Calculations on a surface Hf atom (bonded to 6 O, and to N of the adsorbate; 1.3 Å below the adsorbate-free surface's top heavy atom) beside intact adsorbed NMe3 on clean (-111) face of HfO2 in the monoclinic phase (adsorption density 0.76 nm⁻²) with r²SCAN+rVV10 yield a shortest Hf–O bond of 2.06 Å, a d_max(Hf–O) of 2.22 Å and a surface–adsorbate Hf–N bond length of 2.49 Å.